Computed values

## CHNH dissociation into CH and NH on the Si-terminated (011) surface of IrSi (lattice axes b < a < c)
harmonic transition-state theory on r2SCAN+rVV10//rev-vdW-DF2 results
remark: the same calculation in rev-vdW-DF2 missed its lab check on barriers
log10 of the forward rate constant in s⁻¹ at 200 °C: -5.9
log10 of the forward rate constant in s⁻¹ at 300 °C: -2.6
log10 of the forward rate constant in s⁻¹ at 400 °C: -0.3
log₁₀(k_−1/s⁻¹), reverse step, per site with θ = 1 for each reacting adsorbate, T = 300 °C: 9.6

## elementary step CH3C(CH)O* + * → CH3C(C)O* + H* on Co(0001)
harmonic transition-state theory on rev-vdW-DF2 results
remark: this method missed its lab check on barriers
log10 of the forward rate constant in s⁻¹ at 200 °C: 7.9
log10 of the forward rate constant in s⁻¹ at 300 °C: 8.9
log10 of the forward rate constant in s⁻¹ at 400 °C: 9.7
log₁₀(k_−1/s⁻¹), reverse step, per site with θ = 1 for each reacting adsorbate, T = 300 °C: 8.9

## the reaction cyclo[C(CCH3)CCHCHCH]* → cyclo[C(CCH2)CCHCHCH]* + H* on Al/Ni-terminated NiAl(110)
harmonic transition-state theory on r2SCAN+rVV10//rev-vdW-DF2 results
remark: the same calculation in rev-vdW-DF2 missed its lab check on barriers
log10 of the forward rate constant in s⁻¹ at 200 °C: 8.1
log10 of the forward rate constant in s⁻¹ at 300 °C: 8.9
log10 of the forward rate constant in s⁻¹ at 400 °C: 9.5
log₁₀(k_−1/s⁻¹), reverse step, per site with θ = 1 for each reacting adsorbate, T = 300 °C: 7.4

## loss of hydrogen to the surface, cyclo[CH(SiH2)CHCHCHCH]* → cyclo[CH(SiH)CHCHCHCH]* + H*, on Si-terminated C54-TiSi2(111)
harmonic transition-state theory on optB88-vdW//rev-vdW-DF2 results
remark: the same calculation in rev-vdW-DF2 missed its lab check on barriers
log10 of the forward rate constant in s⁻¹ at 200 °C: 10.3
log10 of the forward rate constant in s⁻¹ at 300 °C: 10.8
log10 of the forward rate constant in s⁻¹ at 400 °C: 11.1
log₁₀(k_−1/s⁻¹), reverse step, per site with θ = 1 for each reacting adsorbate, T = 300 °C: 8.1

## elementary step RuO3* + * → RuO2* + O* on Ru(10-11)
harmonic transition-state theory on optB88-vdW//rev-vdW-DF2 results
remark: the same calculation in rev-vdW-DF2 missed its lab check on barriers
log10 of the forward rate constant in s⁻¹ at 200 °C: 12.2
log10 of the forward rate constant in s⁻¹ at 300 °C: 12.4
log10 of the forward rate constant in s⁻¹ at 400 °C: 12.5
log₁₀(k_−1/s⁻¹), reverse step, per site with θ = 1 for each reacting adsorbate, T = 300 °C: 1.1
log10 of the reactive sticking coefficient at 300 °C: 0.0

## SiN(CH3)2 + H → HN(CH3)2 + Si (all species adsorbed on Ni-terminated δ-Ni2Si(100), indexed with b < a < c)
harmonic transition-state theory on rev-vdW-DF2 results
remark: this method missed its lab check on barriers
log₁₀(k_1/s⁻¹), forward step, per site with θ = 1 for each adsorbed reactant, T = 200 °C: -4.0
log₁₀(k_1/s⁻¹), forward step, per site with θ = 1 for each adsorbed reactant, T = 300 °C: -1.0
log₁₀(k_1/s⁻¹), forward step, per site with θ = 1 for each adsorbed reactant, T = 400 °C: 1.0

## reaction Mo((CH3)3CNH)(NH)* → Mo((CH3)3CNH2)N* on Mo/N-terminated β-Mo2N(001)
harmonic transition-state theory on rev-vdW-DF2 results
remark: this method missed its lab check on barriers
log10 of the forward rate constant in s⁻¹ at 200 °C: -10.0
log10 of the forward rate constant in s⁻¹ at 300 °C: -5.8
log10 of the forward rate constant in s⁻¹ at 400 °C: -2.9
log10(k_rev/s⁻¹) at 300 °C: 1.2

## AlH2(N(CH3)2)* → AlH(N(CH3)2)* + H* on Al/Ir-terminated IrAl(110)
harmonic transition-state theory on r2SCAN+rVV10//rev-vdW-DF2 results
remark: the same calculation in rev-vdW-DF2 missed its lab check on barriers; a bond is so stretched that an adsorbate may be little more than its pieces
log10 of the forward rate constant in s⁻¹ at 200 °C: 12.2
log10 of the forward rate constant in s⁻¹ at 300 °C: 12.4
log10 of the forward rate constant in s⁻¹ at 400 °C: 12.6
log₁₀(k_−1/s⁻¹), reverse step, per site with θ = 1 for each reacting adsorbate, T = 300 °C: 10.1

## elementary step Al(N(CH3)2)2Cl* → Al(N(CH3)2)2* + Cl* on the Al termination of θ-CuAl2(001)
harmonic transition-state theory on rev-vdW-DF2 results
remark: this method missed its lab check on barriers
log10 of the forward rate constant in s⁻¹ at 200 °C: 5.2
log10 of the forward rate constant in s⁻¹ at 300 °C: 6.8
log10 of the forward rate constant in s⁻¹ at 400 °C: 7.9
log₁₀(k_−1/s⁻¹), reverse step, per site with θ = 1 for each reacting adsorbate, T = 300 °C: 9.9
log10 of the reactive sticking coefficient at 300 °C: 0.0

## the reaction SiF3CH3* → SiF2CH3* + F* on W(110)
harmonic transition-state theory on r2SCAN+rVV10//rev-vdW-DF2 results
remark: the same calculation in rev-vdW-DF2 missed its lab check on barriers; DFT didn't follow the whole path
log10 of the forward rate constant in s⁻¹ at 200 °C: 9.5
log10 of the forward rate constant in s⁻¹ at 300 °C: 9.9
log10 of the forward rate constant in s⁻¹ at 400 °C: 10.1
log₁₀(k_−1/s⁻¹), reverse step, per site with θ = 1 for each reacting adsorbate, T = 300 °C: 3.9
log10 of the reactive sticking coefficient at 300 °C: -2.0

## elementary step CHCHCHCHCHC* + * → CCHCHCHCHC* + H* on Rh(111)
harmonic transition-state theory on optB88-vdW//rev-vdW-DF2 results
remark: the same calculation in rev-vdW-DF2 missed its lab check on barriers
log10 of the forward rate constant in s⁻¹ at 200 °C: 9.9
log10 of the forward rate constant in s⁻¹ at 300 °C: 10.5
log10 of the forward rate constant in s⁻¹ at 400 °C: 10.9
log₁₀(k_−1/s⁻¹), reverse step, per site with θ = 1 for each reacting adsorbate, T = 300 °C: 8.3

## the reaction HCN* → CH* + N* on Ni/Si-terminated NiSi(010) (axes b < a < c)
harmonic transition-state theory on RPBE//rev-vdW-DF2 results
log10 of the forward rate constant in s⁻¹ at 200 °C: -0.1
log10 of the forward rate constant in s⁻¹ at 300 °C: 2.1
log10 of the forward rate constant in s⁻¹ at 400 °C: 3.7
log₁₀(k_−1/s⁻¹), reverse step, per site with θ = 1 for each reacting adsorbate, T = 300 °C: -2.9
log10 of the reactive sticking coefficient at 300 °C: -4.8